SnSi3O8 (Pmmm), on the lattice of GeSi3O8 / r2SCAN / avg. NN distance rNN: 1.752 Å / Sn-site bond length averaged over the 6 nearest neighbours: 1.921 Å
Pb3HgS2Te2 (P3m1, No. 156), cell parameters taken from Cd3HgS2Te2 / r2SCAN / avg. NN distance rNN: 2.716 Å / Pb-site bond length averaged over the 4 nearest neighbours: 2.851 Å